Within PBE0-D3(BJ)//ωB97X-D3(BJ), the gas-phase ion-pair formation e⁻ + GaMe2(iPr) → GaMe2⁺ + iPr⁻ + e⁻ (remark: not checked against measurements) is found to have an Eth (thermochemical, 0 K) of 8.98 eV. the gas-phase dissociative ionization e⁻ + ZrCpH3 → ZrH3⁺ + Cp + 2 e⁻ was studied in PBE0-D3(BJ)//ωB97X-D3(BJ) (remark: not checked against measurements), where its Eth (thermochemical, 0 K) equals 12.08 eV.